At the DD-PBE0 on HSE06 geometries level, a H_i center in monoclinic O2Zr (charge 0, spin 1/2, about C1 symmetry, nucleus: Zr with 7 O at 2.05 to 2.30 Å, 5.71 Å from the atom with the most spin) (remark: not checked against measurements; this charge is never the stable one) shows an e²qQ/h (⁹¹Zr) of -25.1 MHz.
According to PBEsol on HSE06 geometries, N on O's site in ZrSiO4 in I41/amd (charge 0, spin 1/2, about Cs symmetry, nucleus: Zr with 7 O at 2.13 to 2.33 Å and 1 N at 2.28 Å, 2.28 Å from the atom with the most spin) has an e²qQ/h (⁹¹Zr) of -22.3 MHz and a spin-up minus spin-down electron count in the atom's Voronoi cell of -0.012 electrons.